Calculated properties

Formula	System	Method	Remark	Result
non-crystalline Ga-Zn oxide of metal composition Ga:Zn = 1:2	O atom (bonded to 1 Ga and 3 Zn; 3.58 Å from the defect) at an O vacancy (charge +2; the missing O was bonded to 1 Ga and 3 Zn; nearest metals Ga at 2.1 Å, Zn at 2.4 Å, Zn at 2.4 Å, Zn at 2.6 Å and Zn at 3.3 Å)	LAK on r2SCAN geometries	such values missed their lab check; a learned potential made the glass; includes a lasting rearrangement of the glass	¹⁷O quadrupolar coupling constant C_Q 2.71 MHz
a-In2O3	O atom (bonded to 3 In; to 4 In without the defect; 3.25 Å from the defect) at interstitial H (charge +1; as a hydroxyl; nearest metals In at 2.5 Å, In at 2.6 Å, In at 2.7 Å, In at 2.8 Å and In at 3.0 Å)	LAK on r2SCAN geometries	such values missed their lab check; a learned potential made the glass	¹⁷O quadrupolar coupling constant C_Q 2.53 MHz
a-InGaZnO (In:Ga:Zn = 2:3:1)	O atom (of a hydroxyl; neighbours Ga at 2.03 Å (which has 5 O), Ga at 2.05 Å (6 O), Ga at 2.28 Å (6 O); H at 0.978 Å; 0.98 Å from the defect) at interstitial H (charge +1; as a hydroxyl; nearest metals Ga at 2.4 Å, Ga at 2.5 Å, In at 2.7 Å, Ga at 2.9 Å and Ga at 3.0 Å)	LAK on r2SCAN geometries	such values missed their lab check; a learned potential made the glass; the sign means little, as η is near 1	¹⁷O quadrupolar coupling constant C_Q -6.31 MHz; quadrupolar asymmetry 0.81
non-crystalline Ga-Zn oxide of metal composition Ga:Zn = 1:1	O atom (bonded to 2 Ga and 1 Zn at 1.81 to 1.96 Å), quenched structure 5, no defects	r2SCAN with semicore states	such values missed their lab check; a learned potential made the glass	¹⁷O quadrupolar coupling constant C_Q 4.82 MHz
a-InGaZnO (In:Ga:Zn = 3:1:1)	O atom (bonded to 3 In; to 4 In without the defect; 3.27 Å from the defect) at an O vacancy (charge 0; the missing O was bonded to 2 In, 1 Ga and 1 Zn; nearest metals Ga at 1.4 Å, In at 2.0 Å, In at 2.2 Å, Zn at 2.6 Å and Ga at 3.2 Å)	LAK on r2SCAN geometries	such values missed their lab check; a learned potential made the glass; it may ionize in a larger cell	¹⁷O quadrupolar coupling constant C_Q 3.81 MHz
amorphous In-Ga-Zn oxide (In:Ga:Zn = 1:2:1)	O atom (bonded to 1 In, 1 Ga and 1 Zn; 2.76 Å from the defect) at an O vacancy with two H 2.2 and 4.7 Å away (charge +2; as one H on metal and a hydroxyl; the missing O was bonded to 2 In, 1 Ga and 1 Zn; the metals nearest to the vacant site are Zn at 2.0 Å, Ga at 2.1 Å, In at 2.5 Å, In at 2.9 Å and Ga at 3.2 Å)	HSE06 on r2SCAN geometries	such values missed their lab check; a learned potential made the glass	¹⁷O quadrupolar coupling constant C_Q 4.53 MHz
non-crystalline Ga-Zn oxide of metal composition Ga:Zn = 5:1	O atom (bonded to 3 Ga; 3.52 Å from the defect) at interstitial H (charge -1; as a hydroxyl; nearest metals Ga at 2.5 Å, Zn at 2.6 Å, Ga at 2.7 Å, Zn at 2.8 Å and Ga at 3.0 Å)	LAK on r2SCAN geometries	such values missed their lab check; a learned potential made the glass; metals trap two of the electrons	¹⁷O quadrupolar coupling constant C_Q 5.55 MHz
a-InGaZnO (In:Ga:Zn = 1:3:2)	O atom (bonded to 1 In, 1 Ga and 2 Zn at 1.86 to 2.20 Å), quenched structure 6, no defects	r2SCAN with semicore states	such values missed their lab check; a learned potential made the glass	¹⁷O quadrupolar coupling constant C_Q 4.34 MHz
a-InGaZnO (In:Ga:Zn = 1:4:1)	O atom (bonded to 3 Ga and 2 Zn at 1.90 to 2.48 Å), quenched structure 4, no defects	r2SCAN with semicore states	such values missed their lab check; a learned potential made the glass	¹⁷O quadrupolar coupling constant C_Q 3.06 MHz
amorphous In-Ga oxide (In:Ga = 1:5)	O atom (bonded to 1 In and 2 Ga at 1.82 to 2.05 Å), defect-free, quenched sample 6	r2SCAN with semicore states	such values missed their lab check; a learned potential made the glass	¹⁷O quadrupolar coupling constant C_Q 5.24 MHz
non-crystalline In-Zn oxide of metal composition In:Zn = 1:5	O atom (bonded to 4 Zn; 2.97 Å from the defect) at an O vacancy holding one H (charge -1; as H on metal; the missing O was bonded to 1 In and 3 Zn; nearest metals Zn at 1.8 Å, Zn at 2.0 Å, Zn at 2.2 Å, In at 2.7 Å and Zn at 3.0 Å)	HSE06 on r2SCAN geometries	such values missed their lab check; a learned potential made the glass; it may ionize in a larger cell; metals trap two of the electrons, and in HSE06 such forms are almost never as stable as charge +1; includes a lasting rearrangement of the glass	¹⁷O quadrupolar coupling constant C_Q 3.48 MHz
a-InGaZnO (In:Ga:Zn = 5:1:6)	O atom (bonded to 2 In and 1 Ga; 3.93 Å from the defect) at an O vacancy with one H 2.7 Å away (charge -1; as H on metal; the missing O was bonded to 1 In, 1 Ga and 1 Zn; the metals nearest to the vacant site are Ga at 1.6 Å, Zn at 1.7 Å, In at 2.3 Å, Zn at 3.2 Å and Zn at 3.7 Å)	LAK on r2SCAN geometries	such values missed their lab check; a learned potential made the glass; it may ionize in a larger cell; metals trap two of the electrons, and in HSE06 such forms are almost never as stable as charge +1	¹⁷O quadrupolar coupling constant C_Q 4.37 MHz